{"formula": "LiF", "sg": "Fm-3m", "xc": "r²SCAN+rVV10", "shear modulus [GPa]": 60, "E [GPa]": 145, "lab value": "shear modulus 45 GPa, Young's modulus 91 GPa"}
{"formula": "cubic ZrB6", "sg": "No. 221", "xc": "r2SCAN meta-GGA", "shear modulus [GPa]": 75, "E [GPa]": 196}
{"formula": "ZnCN2", "sg": "P3121", "xc": "r²SCAN+rVV10", "shear modulus [GPa]": 22, "E [GPa]": 61}
{"formula": "rhombohedral GdPdAuIn", "sg": "No. 166", "xc": "r2SCAN meta-GGA", "shear modulus [GPa]": 23, "E [GPa]": 64}